Calculated properties

Task: estimate the DFT-LDA result for HfZrH4 [P4/mmm].
Answer: volume per atom 8.5 Å3/atom

Task: estimate the WC result for NiRuSc2 [Fm-3m, No. 225].
Answer: electronic DOS in a window of about ±0.2 eV centered on the Fermi energy 0.436 states/eV per atom, mean Fermi speed 4.330 10⁵ m/s, isotropic shear modulus μ (Hill approximation) 59.35 GPa, VRH Young's modulus 155.9 GPa, second-order elastic constant C11 215.1 GPa and second-order elastic constant C12 101.8 GPa

Task: estimate the r2SCAN+rVV10 result for Ga3Fe4 [I4/mmm, No. 139].
Answer: volume per atom 12.8 Å3/atom

Q: What does HSE06 hybrid DFT give for In3NaP2Te2 [P-4m2, No. 115]?
A: The lattice parameter a is 4.310 Å, the unit-cell parameter c is 13.50 Å, the mass per unit volume is 4.532 g/cm3, the mean nearest-neighbour distance is 2.689 Å, the d_min(Te–first shell) is 2.774 Å and the longest center-to-vertex distance in the Te coordination polyhedron is 3.049 Å.

Q: What does HSE06+BSE give for SiBr4 (silicon tetrabromide) [I-42m, No. 121]?
A: The binding energy Eb of the lowest-energy direct exciton is 2.300 eV, the lowest dipole-allowed exciton energy is 4.196 eV and the BSE refractive index at 589 nm is 1.811.

Task: estimate the CHGNet 0.3.0 (machine-learned potential) result for Al2GaP2As [P3m1, No. 156] (biaxial ε∥ = +0.75%, (0001) plane).
Answer: strain-induced change in total energy 0.604 meV/atom and mean in-plane stress (negative in compression) 0.533 GPa

Q: What does SevenNet-l3i5 (machine-learned potential) give for W3Pt6CoCu2 [Cmmm]?
A: The volume per atom is 14.6 Å3/atom.

Task: estimate the SCAN result for Cd3Zn3Te5Se [Cm].
Answer: calculated minimum vertical band gap 0.902 eV